{"compound": "Ni3Cu3InBi", "space_group": "Pm", "method": "SevenNet-l3i5 (machine-learned potential)", "remark": "doubtful: it relaxed to a cell whose proportions differ from the given one's by over 8%", "formation energy from the elements [eV atom⁻¹]": 0.05}
{"compound": "LaAu3InAl", "space_group": "P2/m", "method": "PET-OMat-S (machine-learned potential)", "formation energy from the elements [eV atom⁻¹]": -0.60}
{"compound": "ZnBi2TiO6", "space_group": "P4mm", "method": "PBE", "formation energy from the elements [eV atom⁻¹]": -1.76}
{"compound": "ordered NaCaSb0.5As0.5", "space_group": "Pmm2", "method": "MACE-MPA-0 (machine-learned potential)", "remark": "doubtful: it relaxed to a cell whose proportions differ from the given one's by over 8%", "formation energy from the elements [eV atom⁻¹]": -0.56}
{"compound": "Ta2ZrN3", "space_group": "P-6m2", "method": "PBEsol", "formation energy from the elements [eV atom⁻¹]": -1.24}
{"compound": "GaAlAsBi", "space_group": "Pmm2", "method": "PBE", "formation energy from the elements [eV atom⁻¹]": -0.13}
{"compound": "MoReS4", "space_group": "P-6m2", "method": "r2SCAN", "remark": "doubtful: it includes the strain energy of another functional's geometry", "formation energy from the elements [eV atom⁻¹]": -0.67}
{"compound": "TaNb3C4", "space_group": "C2/m", "method": "PBE", "formation energy from the elements [eV atom⁻¹]": -0.64}
{"compound": "Mo6NiSe8", "space_group": "R-3", "method": "optB88-vdW", "remark": "doubtful: it includes the strain energy of another functional's geometry", "formation energy from the elements [eV atom⁻¹]": -0.40}
{"compound": "Sr2CaCr2O6", "space_group": "I4/mmm", "method": "PBE+U", "formation energy from the elements [eV atom⁻¹]": -2.79}
{"compound": "ordered Na0.5Li0.5NbS3", "space_group": "R32", "method": "SevenNet-0 (machine-learned potential)", "formation energy from the elements [eV atom⁻¹]": -0.84}
{"compound": "Hg3STe2", "space_group": "P3m1", "method": "PET-OMAD-S (machine-learned potential)", "formation energy from the elements [eV atom⁻¹]": -0.12}